DFT results

According to r2SCAN, neutral Rh on the Zn site (RhZn) in RhPt₂Zn₄ [I4/mmm, No. 139] (28 atoms/cell) has a mean outward displacement of first-shell atoms from the defect site of -0.013 Å and a maximum change in position of a host atom of 0.151 Å.

According to r2SCAN, a neutral Al monovacancy (VAl) (site 1 of 4) in ScAl₄N₅ [Cm, No. 8] (50 atoms/cell) has a mean outward displacement of first-shell atoms from the defect site of 0.249 Å and a maximum change in position of a host atom of 0.301 Å.

According to r2SCAN, neutral Sn on the Sc site (SnSc) (12-fold site) in Sc₆Sn₂Ge [P31m, No. 157] (27 atoms/cell) has a mean outward displacement of first-shell atoms from the defect site of 0.007 Å and a maximum change in position of a host atom of 0.268 Å.

At the r2SCAN level, a neutral Cu monovacancy (VCu) (next to 6 Al and 4 Cu) in CoCu₅Al₄ [C2/m, No. 12] (30 atoms/cell) shows a mean outward displacement of first-shell atoms from the defect site of -0.058 Å and a maximum change in position of a host atom of 0.177 Å.

At the r2SCAN level, a neutral La monovacancy (VLa) in BaLa₂O₄ [Cmcm, No. 63] (28 atoms/cell) shows a mean outward displacement of first-shell atoms from the defect site of 0.460 Å and a maximum change in position of a host atom of 1.097 Å.

At the r2SCAN level, neutral Pd on the Al site (PdAl) (10-fold site) in SrPd₄Al₈ [C2/m, No. 12] (26 atoms/cell) shows a mean outward displacement of first-shell atoms from the defect site of -0.023 Å and a maximum change in position of a host atom of 0.174 Å.

At the r2SCAN level, a neutral Ag monovacancy (VAg) (site 1 of 2) in MnAu₁₂Ag₃ [P4/mmm, No. 123] (32 atoms/cell) shows a mean outward displacement of first-shell atoms from the defect site of -0.046 Å and a maximum change in position of a host atom of 0.073 Å.

According to r2SCAN, neutral P on the Al site (PAl) (site 2 of 2) in Ga₃Al₄P₇ [R3, No. 146] (28 atoms/cell) has a mean outward displacement of first-shell atoms from the defect site of 0.053 Å and a maximum change in position of a host atom of 0.057 Å.

At the r2SCAN level, a neutral Nb monovacancy (VNb) in Ta₂NbC₃ [P-3m1, No. 164] (48 atoms/cell) shows a mean outward displacement of first-shell atoms from the defect site of 0.040 Å and a maximum change in position of a host atom of 0.088 Å.

At the PBEsol level, a neutral O monovacancy (VO) (site 1 of 3) in alpha-Sr₂CuB₂O₆ (44 atoms/cell) shows a mean outward displacement of first-shell atoms from the defect site of -0.365 Å and a maximum change in position of a host atom of 1.873 Å.

According to r2SCAN, a neutral In-on-Mg antisite (next to 2 In and 10 Mg) in Mg7In [C2/m] (32-atom cell) has a mean outward displacement of first-shell atoms from the defect site of 0.003 Å and a maximum change in position of a host atom of 0.055 Å.

According to HSE06, a neutral Cd vacancy (site 4 of 4) in MgCd2S2Se [Cm] (36-atom cell) has a mean outward displacement of first-shell atoms from the defect site of -0.312 Å and a maximum change in position of a host atom of 0.892 Å.

At the HSE06 level, a neutral Se monovacancy (VSe) (site 2 of 3) in Pb₇S₃Se₃Te [P1, No. 1] (28 atoms/cell) shows a mean outward displacement of first-shell atoms from the defect site of -0.104 Å and a maximum change in position of a host atom of 0.424 Å.

At the r2SCAN level, a neutral Sc vacancy (site 3 of 3) in Sc5AlN6 [Pmmm] (48-atom cell) shows a mean outward displacement of first-shell atoms from the defect site of 0.099 Å and a maximum change in position of a host atom of 0.132 Å.

According to r2SCAN, a neutral Pd-on-Ag antisite in V2PdAgS4 [P-3m1] (32-atom cell) has a mean outward displacement of first-shell atoms from the defect site of -0.079 Å and a maximum change in position of a host atom of 0.079 Å.

According to r2SCAN, a neutral Ni monovacancy (VNi) (next to 10 Co and 2 Ni) in Co₁₃Ni₃ [Amm2, No. 38] (32 atoms/cell) has a mean outward displacement of first-shell atoms from the defect site of -0.032 Å and a maximum change in position of a host atom of 0.044 Å.

At the r2SCAN level, a neutral La vacancy (next to 2 As and 4 Se) in La2AsSe [P4/mmm] (32-atom cell) shows a mean outward displacement of first-shell atoms from the defect site of 0.051 Å and a maximum change in position of a host atom of 0.094 Å.

At the r2SCAN level, a neutral Al monovacancy (VAl) in Ca₂AlGeAs [P-1, No. 2] (30 atoms/cell) shows a mean outward displacement of first-shell atoms from the defect site of 0.081 Å and a maximum change in position of a host atom of 0.454 Å.

At the r2SCAN level, a neutral Ge-on-Zn antisite in Li2ZnGeO4 [Pmn21] (32-atom cell) shows a mean outward displacement of first-shell atoms from the defect site of 0.083 Å and a maximum change in position of a host atom of 0.293 Å.

According to r²SCAN+D3(BJ), a neutral As monovacancy (VAs) (site 1 of 2) in AsTe₂ [P2₁, No. 4] (36 atoms/cell) has a mean outward displacement of first-shell atoms from the defect site of 0.134 Å and a maximum change in position of a host atom of 0.851 Å.

At the r2SCAN level, a neutral As monovacancy (VAs) in InGaAsSb [Pmn2₁, No. 31] (32 atoms/cell) shows a mean outward displacement of first-shell atoms from the defect site of -0.545 Å and a maximum change in position of a host atom of 2.670 Å.

According to r2SCAN, a neutral Fr monovacancy (VFr) in FrLuO₂ [P6₃/mmc, No. 194] (32 atoms/cell) (remark: doubtful: the cell's symmetry or starting geometry may have kept it from a lower structure) has a mean outward displacement of first-shell atoms from the defect site of 0.086 Å and a maximum change in position of a host atom of 0.091 Å.

According to r2SCAN, neutral Hf on the Al site (HfAl) (13-fold site) in HfRh₂Al₅ [I4/mmm, No. 139] (40 atoms/cell) has a mean outward displacement of first-shell atoms from the defect site of 0.041 Å and a maximum change in position of a host atom of 0.127 Å.

At the r2SCAN level, a neutral O monovacancy (VO) (next to 2 Ga) in BiGaO₃ [P2₁/c, No. 14] (40 atoms/cell) shows a mean outward displacement of first-shell atoms from the defect site of -0.032 Å and a maximum change in position of a host atom of 0.629 Å.

According to r2SCAN, a neutral Al vacancy (site 3 of 3) in CuAl5 [P-6m2] (24-atom cell) has a mean outward displacement of first-shell atoms from the defect site of -0.025 Å and a maximum change in position of a host atom of 0.063 Å.

According to r2SCAN, a neutral Zr-on-Sc antisite in MgScZr [P4/nmm] (24-atom cell) has a mean outward displacement of first-shell atoms from the defect site of -0.010 Å and a maximum change in position of a host atom of 0.021 Å.

At the HSE06 level, a neutral O monovacancy (VO) (site 1 of 3) in SrHfP₂O₈ [C2/m, No. 12] (36 atoms/cell) shows a mean outward displacement of first-shell atoms from the defect site of -0.379 Å and a maximum change in position of a host atom of 0.406 Å.

At the PBEsol level, neutral Zn on the Pd site (ZnPd) in Pd₂NiZn [P4/mmm, No. 123] (32 atoms/cell) shows a mean outward displacement of first-shell atoms from the defect site of -0.016 Å and a maximum change in position of a host atom of 0.075 Å.

At the r2SCAN level, a neutral Nb monovacancy (VNb) in NbRhP [Pnma, No. 62] (24 atoms/cell) shows a mean outward displacement of first-shell atoms from the defect site of -0.015 Å and a maximum change in position of a host atom of 0.142 Å.

According to r2SCAN, a neutral O monovacancy (VO) in TlSbTeO₆ [P312, No. 149] (27 atoms/cell) has a mean outward displacement of first-shell atoms from the defect site of 0.074 Å and a maximum change in position of a host atom of 0.438 Å.

According to r2SCAN, a neutral O monovacancy (VO) (next to 1 Ni and 2 Ti) in NiTi₂O₅ [Cmcm, No. 63] (48 atoms/cell) has a mean outward displacement of first-shell atoms from the defect site of 0.063 Å and a maximum change in position of a host atom of 0.263 Å.

According to r2SCAN, neutral Sc on the Zn site (ScZn) in Sc₃CuZn₃Si₂ [P31m, No. 157] (27 atoms/cell) has a mean outward displacement of first-shell atoms from the defect site of 0.057 Å and a maximum change in position of a host atom of 0.100 Å.